{"formula": "magnesium oxide (MgO)", "case": "Hg_Mg center, charge -1, spin 1/2, about Oh symmetry, nucleus: Mg with 6 O at 2.08 to 2.10 Å, 5.95 Å from the atom with the most spin, mean of 12 alike", "xc": "DD-PBE0 on HSE06 geometries", "remark": "the isotropic part lacks core polarization", "isotropic HFCC of magnesium-25 [MHz]": -0.66, "anisotropic ²⁵Mg hyperfine coupling constant b (A∥ = a + 2b) [MHz]": -0.02}
{"formula": "4H-silicon carbide", "case": "Mg_Si–P_C, 4H polytype, charge +2, spin 3/2, on the quasi-cubic site of C and the quasi-cubic site of Si, about C3v symmetry, nucleus: Mg with 4 C at 2.09 to 2.36 Å and 1 P at 2.39 Å, part of the defect, 2.09 Å from the atom with the most spin", "xc": "PBEsol on HSE06 geometries", "remark": "the isotropic part lacks core polarization", "isotropic HFCC of magnesium-25 [MHz]": -3.94, "anisotropic ²⁵Mg hyperfine coupling constant b (A∥ = a + 2b) [MHz]": 0.77}